Simulation summary

At the transition-state theory on r²SCAN+rVV10 level, (cyclopentadienyl)tris(dimethylamido)hafnium adsorbed on a full inhibitor layer of methanesulfonic acid (bound by MeSO3H + OH* → CH3SO3* + H2O; 3.4 per nm²), less one molecule per cell, on amorphous SiO$_{2}$ with 4.1 OH per 100 Å² of surface (1.45 nm² cell) (remark: not checked against measurements; one patch of a glass that a learned potential made; the slab has a lower form; with estimated vibrations) shows a Arrhenius activation energy of molecular desorption (250 °C) of 0.64 eV, a log10 of the prefactor of molecular desorption in s⁻¹ (250 °C) of 19.1, a log10 of the rate constant of molecular desorption in s⁻¹ (150 °C) of 11.4 and a log10 of the rate constant of molecular desorption in s⁻¹ (250 °C) of 12.9.
According to transition-state theory on HSE06-D3(BJ)//r²SCAN+rVV10, HCOOH adsorbed on amorphous Si$_{3}$N$_{4}$ film surface with NH$_{2}$ and NH site densities of 4.3 and 4.3 nm⁻², respectively (1.16 nm² cell) (remark: not checked against measurements; one patch of a glass that a learned potential made; the slab has a lower form) has a Arrhenius activation energy of molecular desorption (250 °C) of 0.97 eV, a log10 of the rate constant of molecular desorption in s⁻¹ (150 °C) of 5.9, a log10 of the rate constant of molecular desorption in s⁻¹ (250 °C) of 8.1, a log10 of the rate constant of molecular desorption in s⁻¹ (350 °C) of 9.6 and a log10 of the rate constant of molecular desorption in s⁻¹ (450 °C) of 10.7.
According to transition-state theory on optB88-vdW//r²SCAN+rVV10, dicarbonyl(cyclopentadienyl)(ethyl)ruthenium adsorbed on a full inhibitor layer of acetylacetone (enol) (bound by Hacac → C5H7O2* + ½ H2; 2.5 per nm²) on bare Ru(0001) (1.57 nm² cell) (remark: not checked against measurements; with estimated vibrations) has a Arrhenius activation energy of molecular desorption (250 °C) of 0.83 eV, a log10 of the rate constant of molecular desorption in s⁻¹ (150 °C) of 8.1, a log10 of the rate constant of molecular desorption in s⁻¹ (250 °C) of 10.0 and a log10 of the rate constant of molecular desorption in s⁻¹ (350 °C) of 11.2.